Simulation summary

tetragonal CoSr₂O₂Cl₂ [I4/mmm] was studied in r2SCAN+U shifted to the HSE06 gap, where its refractive index at long wavelengths equals 1.86, its electronic permittivity equals 3.46, its refractive index at 589 nm equals 1.89, its birefringence at long wavelengths equals 0.029, its birefringence at 589 nm equals 0.038 and its Abbe number equals 38.
Li4RuSiO6 [C2] was studied in r2SCAN shifted to the HSE06 gap, where its refractive index at long wavelengths equals 2.06, its electronic permittivity equals 4.24, its refractive index at 589 nm equals 2.36, its birefringence at long wavelengths equals 0.185, its birefringence at 589 nm equals 0.274 and its onset of direct absorption at 1 per μm equals 2.01 eV.